First-principles data

formula	space group	case	method	remark	result	experiment
triclinic AgSb$_3$S$_6$	P$\bar{1}$	in the unit cell of AgBi$_3$S$_6$	PBEsol	-	theoretical band gap 0.00 eV	-
tetragonal HfNi$_3$Zn$_4$	I4/mmm	in the unit cell of HfTi$_3$Zn$_4$	r2SCAN	-	mean distance to the nearest neighbour 2.780 Å; mean distance from the Ni site to its 12 nearest neighbours 2.828 Å	-
brookite titanium(IV) oxide	Pbca	[100], [001] shear strain component = +6.75%	HSE06	-	theoretical band gap 3.95 eV	unstrained TiO2 (brookite, Pbca): band gap 3.2 eV (direct)
Sc2PtGa3	P3m1	-	r2SCAN	without LO-TO splitting	highest zone-center phonon frequency 241 cm⁻¹	-
SiN2	Pa-3	-	PET-MAD-S 1.6 (machine-learned potential)	-	mean lattice thermal conductivity at 300 K 221.9 W/(m K); mean lattice thermal conductivity at 300 K with a single isotope of each element 242.8 W/(m K)	-
MgHgBeS3	Imm2	-4.5% biaxial strain in the (001) plane, other dimensions held	r2SCAN+rVV10	-	theoretical band gap 2.15 eV	-
SrMgAg5	I-4m2	+1.5% uniaxial strain along [001], other dimensions held	optB88-vdW	-	theoretical band gap 0.00 eV	-
trigonal ScGa$_2$AlN$_4$	P3m1	-	PBEsol	-	volume 11.8 Å³ per atom	-
monoclinic YInF$_4$	C2/c	-	PBEsol	-	lowest optical phonon at the zone centre (negative if imaginary) 38.28 cm⁻¹; mean electronic relative permittivity 2.939; long-wavelength refractive index (mean over directions) 1.714	-
orthorhombic Cd$_3$SnS$_2$Se$_2$	Cmmm	-	r2SCAN	-	lowest optical phonon at the zone centre (negative if imaginary) 30.51 cm⁻¹	-
tetragonal Fe$_3$GaAl$_2$	P4/mmm	-	r2SCAN	doubtful: it relaxed to a cell whose proportions differ from the given one's by over 8%	net magnetic moment 1.02 μB per atom	-
rhombohedral CdBi$_4$Sb$_4$Se	R3m	-	PBEsol	doubtful: it relaxed to a cell whose proportions differ from the given one's by over 8%; without LO-TO splitting	highest zone-center phonon frequency 181 cm⁻¹	-
NbAg2	P6/mmm	-	BLYP	-	density of states within about 0.4 eV of the Fermi level 0.440 states/eV per atom	-
orthorhombic GaAlB$_2$N$_4$	Amm2	-	TASK	-	hole mass (harmonic mean over directions) 0.596 m_e	-
monoclinic Ta$_4$Nb$_2$C$_5$N	Cm	-	SevenNet-l3i5 (machine-learned potential)	-	transverse speed of sound in a polycrystal 3.541 km/s; elastic Debye temperature 518.8 K	-
tetragonal YAlO$_2$S	P4mm	-	r2SCAN	-	formation energy -3.11 eV per atom	-